Calculated properties

1. La4NAsSb2 in P2/m: HSE06 hybrid DFT theoretical band gap 0.0 eV
2. Sn3Ge2Si7 in Cm: r2SCAN+rVV10 theoretical band gap 0.0 eV
3. VNbN2 in Pmm2: HSE06 hybrid DFT theoretical band gap 0.0 eV
4. orthorhombic Cu3Ge, +1.5% biaxial strain in the (001) plane: PBEsol+D3(BJ) theoretical band gap 0.0 eV
5. Mg3Hg2Se3Te2 in Cm: evGW0@r2SCAN theoretical band gap 1.5 eV
6. BaMgAsBr in P4/nmm, +1% biaxial strain in the (110) plane: DD-r2SCANH+SOC theoretical band gap 2.3 eV
7. MgZn2S3 in P3m1, +1% biaxial strain in the (0001) plane, other dimensions held: HSE06 hybrid DFT theoretical band gap 3.3 eV
8. KNaTeBr6 in P312: HSE06 hybrid DFT theoretical band gap 3.3 eV